DFT results

formula, symmetry, system, method, remark, heat of formation [eV/atom]
monoclinic Sc3SbTe2, C2/c, -, vdW-DF2, doubtful: it includes the strain energy of another functional's geometry, -0.97
tetragonal intermetallic ScMn2Ga5, I4/mmm, ferromagnetic, DFT-PBEsol, -, -0.35
HfZrGe2O8, C2/m, -, MACE-MPA-0 (machine-learned potential), -, -2.62
rhombohedral intermetallic AgCu2In4, R-3m, -, DFT-HSE06, -, -0.01
orthorhombic Hf2TiGeO8, Cmmm, -, vdW-DF, -, -3.01
LuCoNiAs2, P4/nmm, -, SOGGA, -, -0.78
As3SbSTe5, R3m, -, r²SCAN+D4, doubtful: it includes the strain energy of another functional's geometry, 0.00
tetragonal ScAgOSe, P4/nmm, -, DFT-r2SCAN, -, -1.97
TiNi6Si, P4/mmm, -, MS0, doubtful: it includes the strain energy of another functional's geometry, -0.43
monoclinic yttrium bismuth copper telluride (YBiCu2Te4), P2/m, -, MACE-MPA-0+D3(BJ) (machine-learned potential), -, -0.45
V2CrSi6, C222, -, OFR2, doubtful: it includes the strain energy of another functional's geometry, -0.38
hexagonal cesium niobium chloride (CsNbCl3), P6_3/mmc, -, rSCAN, doubtful: it includes the strain energy of another functional's geometry, -1.63
Ti4AuAl3, P4/mmm, -, rev-vdW-DF2, doubtful: it includes the strain energy of another functional's geometry, -0.42
orthorhombic PbBF5, Pmn2_1, -, rSCAN, doubtful: it includes the strain energy of another functional's geometry, -2.90
Sr3HfSnO7, I4mm, -, DFT-PBEsol, -, -2.90
orthorhombic intermetallic Sr12Ag2AlIn, Cmmm, -, DFT-r2SCAN, -, -0.15
rhombohedral Cd3Mg2Se4Te, R3m, -, DFT-r2SCAN, -, -0.97
K2ThCu2S4, C2/m, -, DFT-r2SCAN, -, -1.44
Ti4Ag3Au5, Imm2, -, DFT-PBEsol, -, -0.22
orthorhombic cesium lead bromide (CsPbBr3), Amm2, -, DFT-r2SCAN, doubtful: it includes the strain energy of another functional's geometry, -1.61
LiIBr2, R-3m, -, SCAN, doubtful: it includes the strain energy of another functional's geometry, -1.04
orthorhombic intermetallic Ni2Cu3, Immm, -, rev-vdW-DF2, doubtful: it includes the strain energy of another functional's geometry, 0.01
Fe5Ge2Si, Fmmm, -, DFT-HSE06, not the ground state; doubtful: it includes the strain energy of another functional's geometry, 0.43
monoclinic Ag2P2S7, C2/m, -, MACE-MPA-0 (machine-learned potential), -, 0.06